Computed values

Calculations on ThB₂C (Cmmm) (spin-orbit: if heavy) with the Boltzmann equation for a metal (on r2SCAN's electron-phonon coupling, with PBEsol's spin-orbit correction) yield a ρph(300 K) from r2SCAN with any SOC correction of 14.05 μΩ-cm, a phonon-limited resistivity at 300 K along the most conductive direction (r2SCAN, with any spin-orbit correction) of 10.11 μΩ-cm, a maximum-to-minimum directional resistivity ratio from r2SCAN with any spin-orbit coupling correction of 1.97, an electron mean free path λ at 300 K (r2SCAN, with any SOC correction) of 10.0 nm, a τ_Drude(300 K) of 11.6 fs and an electrical resistivity of a square nanowire 8 nm wide at 300 K (r2SCAN, with any SOC correction) of 18.9 μΩ-cm.

With HSE06, we obtain for AuGeSiP₃ (Cc) a calculated E_gap of 0.47 eV.

Calculations on Al₄As₂S₃ (Imm2) with r2SCAN+rVV10 yield an E_f of -0.93 eV per atom.

Calculations on CuCmO2 (R-3m) (temperature: 300, grain: 50) with Boltzmann equation in r2SCAN+U (remark: without scattering by spins) yield a κl,avg (300 K, phonon BTE, r2SCAN+U) of 4.54 W/m-K, a minimum over directions of the lattice thermal conductivity κl at 300 K from Boltzmann transport using r2SCAN with a Hubbard U correction of 4.50 W/m-K, a κL,max/κL,min at 300 K from the r²SCAN+U phonon BTE of 1.02 and a r2SCAN+U direction-averaged lattice thermal conductivity κL for 50 nm grains at 300 K of 3.1 W/m-K.

With MPB, on r2SCAN with the gap of HSE06, we obtain for CaThNb₂O₈ (C2) a shortest wavelength with anomalous dispersion in a waveguide of 580 nm.

Calculations on Ti₂O₃ (titanium sesquioxide) (P1̄) with r2SCAN+U yield a calculated Eg (direct) of 1.06 eV.

With perturbation theory (r2SCAN), we obtain for NaInSb₂ (P4̄2₁m) (temperature: 600, bands: hse06, carriers: electrons, doping: 19) an ε∞ used in AMSET of 14.2.

With HSE06, we obtain for Lu₅AlTeO₁₂ (C2) (temperature: 300) a phonon thermal conductivity in the direction of highest conductivity at 300 K from HSE06 Boltzmann transport calculations of 9.69 W/m-K, a Tr(κL)/3 of the isotope-pure crystal at 300 K from the phonon Boltzmann equation with HSE06 of 8.63 W/m-K, a HSE06-BTE ratio of four-phonon to total scattering for heat-conducting modes at T = 300 K of 3.3 %, a phonon MFP at 50% of cumulative κL at 300 K from the HSE06 Boltzmann transport equation of 78.6 nm, a phonon thermal conductivity along a at 300 K from the BTE with HSE06 force constants of 7.82 W/m-K and a BTE-calculated LTC along the b axis at 300 K using HSE06 of 9.69 W/m-K.

With r2SCAN, we obtain for GaHf₂(CN₂)N₃ (P6̄m2) a volume of 12.0 Å³ per atom.

With HSE06, we obtain for Al₇O₃(PO₄)₅ (P1) a calculated E_gap of 7.18 eV.

With HSE06+D3, we obtain for LiGeN (R3m) a calculated Eg (direct) of 3.23 eV, a density ρ of 4.49 g/cc and an E_hull (compound itself excluded from the hull) of 143 meV atom⁻¹.

With r2SCAN, we obtain for ordered Cd₀.₅Zn₀.₅Se (P4̄m2) a compression modulus of 58 GPa.

With r2SCAN, we obtain for Ti₆V₄Fe₁₉Si₁₁ (P4̄) (remark: the magnetic order is undecided) a net magnetic moment μ of 0.02 Bohr magnetons per atom.

With CCSD(T) on pairs of molecules (with Hartree-Fock, MP2 and D4 for the rest), we obtain for CSe2 (Cmce) a CCSD(T) lattice energy of 55.8 kJ/mol.

Calculations on half-Heusler lithium zinc arsenide (F4̄3m) with r2SCAN yield a net magnetic moment μ of 0.00 Bohr magnetons per atom.

With r2SCAN, we obtain for NbMo2Ga (P42/mmc) a compression modulus of 218 GPa.

Calculations on PtGeS (P2₁3) with HSE06 yield a calculated E_gap of 1.55 eV.

Calculations on Pt₈AsS₁₅ (P2/m) (temperature: 300) with r2SCAN yield an average LTC at 300 K excluding isotope scattering, from r2SCAN Boltzmann transport calculations of 48.49 W/m-K, a four-phonon (4ph) share of scattering among the phonons responsible for heat transport at 300 K from the Peierls–Boltzmann equation in r2SCAN of 7.2 % and a phonon mean free path at which the normalized cumulative κL reaches 0.5 (BTE with r2SCAN, T = 300 K) of 206.2 nm.

With r2SCAN, we obtain for Na2ScInS4 (R-3m) (carriers: holes, per-atom: 0.1) a r2SCAN Tc for p-type doping of 0.1 holes per atom of 0.0 K, a superconducting critical temperature Tc at a hole doping of 0.1 per atom (anisotropic theory, r2SCAN) of 0.1 K, a λ (r2SCAN, 0.1 holes/atom) of 0.29 and an ω_log (r2SCAN, 0.1 holes/atom) of 14.4 meV.

Calculations on Mg₄VO₅ (R3̄m) with r2SCAN+U yield a density ρ of 4.00 g/cc and an E_hull (compound itself excluded from the hull) of 6 meV atom⁻¹.

With PBEsol, we obtain for LiNiGe (P4/nmm) a shear modulus of 18 GPa and a Young's modulus (Y) of 47 GPa.

Calculations on TlBa₂NbO₆ (I4/m) with G0W0@r2SCAN yield an n-type Fermi surface complexity factor Nv*K* from G0W0 of 1.9, an electron effective mass m* from single-shot GW along the axis of smallest mass of 0.34 m_0, a G₀W₀ conduction-band effective mass in the heavy-mass direction of 0.36 m_0, an assured Nv*K* for electrons from one-shot GW of 1.9 and an assured conduction-band density of states effective mass in the G0W0 approximation of 0.53 m_0.

Calculations on Fe₂Cr₃O₁₂ (P2₁/c) with r2SCAN yield a net magnetic moment μ of 0.00 Bohr magnetons per atom.

Calculations on PbAs (P6₃/mmc) with LDA yield a net magnetic moment μ of 0.00 Bohr magnetons per atom.

With r2SCAN, we obtain for PbAl2O4 (P21) a density ρ of 5.46 g/cc, an E_hull (compound itself excluded from the hull) of 25 meV atom⁻¹ and a crystal binding energy relative to isolated atoms of 5.75 eV per atom. When it is measured, the density is 5640 kg/m³.

Calculations on Mn₃Co₃Sb₄Te₂ (P3̄m1) with r2SCAN yield a largest atom-resolved magnetic moment of 4.34 Bohr magnetons, a spontaneous magnetization of 0.34 T, an abs(P(EF)) of 8 % and a lowest energy among non-FM spin configurations, referenced to FM of -33 meV per magnetic atom.

With PBE0, we obtain for GdAu3O6 (P-3) (remark: the magnetic order is undecided) a net magnetic moment μ of 0.70 Bohr magnetons per atom.

Calculations on Bi2CoMnO6 (R3) with r2SCAN+U yield a volume of 12.0 Å³ per atom.

Calculations on Mg₂TiTaO₆ (P1) with r2SCAN+U yield a compression modulus of 166 GPa.

With r2SCANh, we obtain for MgCdZn₂Si₃As₆S (P1) a calculated Eg (direct) of 2.33 eV.

Calculations on a (101̄) slab of HgVO₃ (P1̄) with r2SCAN yield a γ_surf of 0.37 J/m^2.

With r2SCAN, we obtain for Na₈Li(CN₂)₃(N₃)₃ (P4/mmm) a shear modulus of 17 GPa and a Young's modulus (Y) of 44 GPa.